DFT results

r²SCAN predicts that ZnBeSe₂ (space group Pm) has a volumetric mass density of 4.85 g cm⁻³, an energy above the convex hull of competing phases of 30 meV per atom and a cohesive energy of the solid of 3.45 eV/atom.

r²SCAN gives LiMgCd₃InO₆ (space group Fdd2) a volumetric mass density of 6.83 g cm⁻³, an energy above the convex hull of competing phases of 38 meV per atom and a cohesive energy of the solid of 3.89 eV/atom.

r²SCAN+U gives Sc₃TiO₆ (space group Ia3̄) a volumetric mass density of 3.96 g cm⁻³ and an energy above the convex hull of competing phases of -10 meV per atom.

r²SCAN predicts that TiW₃ (space group Fm3̄m) has a volumetric mass density of 15.77 g cm⁻³, an energy above the convex hull of competing phases of 35 meV per atom, a cohesive energy of the solid of 7.19 eV/atom and a density of states at the Fermi level of 0.78 per eV per atom.

r²SCAN predicts that CsNb₆W₃Si₁₈N₃₆ (space group P6̄m2) has a volumetric mass density of 4.28 g cm⁻³, an energy above the convex hull of competing phases of 56 meV per atom, a cohesive energy of the solid of 6.15 eV/atom and a density of states at the Fermi level of 0.11 per eV per atom.

r²SCAN predicts that Ba₇Bi₄Al₄O₇ (space group P3̄1c) has a volumetric mass density of 5.40 g cm⁻³ and a cohesive energy of the solid of 4.92 eV/atom.

r²SCAN predicts that GaZr₆N₄ (space group Cmcm) has a volumetric mass density of 7.10 g cm⁻³, an energy above the convex hull of competing phases of 46 meV per atom, a cohesive energy of the solid of 6.66 eV/atom and a density of states at the Fermi level of 0.43 per eV per atom.

r²SCAN predicts that Fe₅AsTe₃ (space group P4mm) has a volumetric mass density of 6.56 g cm⁻³, an energy above the convex hull of competing phases of 62 meV per atom, a cohesive energy of the solid of 3.72 eV/atom and a density of states at the Fermi level of 0.40 per eV per atom.